First-principles data

[PBEsol on HSE06 geometries] indium gallium zinc oxide (#10), N substitutional on O (N(O)), Ga and Zn ordered in rows, charge +1, spin 1, on the O site with 2 Ga and 2 Zn at a mean 1.99 Å, about Cs symmetry, nucleus: In with 6 O at 2.14 to 2.21 Å, 4.59 Å from the atom with the most spin, mean of 2 alike (remark: this charge is never the stable one; the isotropic part lacks core polarization): isotropic part of the ¹¹⁵In hyperfine interaction = -10.8 MHz, anisotropic ¹¹⁵In hyperfine interaction constant b (A∥ = a + 2b) = 0.76 MHz